half-Heusler MgNiSb (F-43m); r2SCAN; elastic constant (C11) 159 GPa; elastic constant (C12) 60.2 GPa; elastic constant (C44) 49.0 GPa
Sr3Ga4Ge2 (C2/m, monoclinic); r2SCAN; permittivity at 633 nm (ε1) 15; permittivity at 633 nm (ε2) 15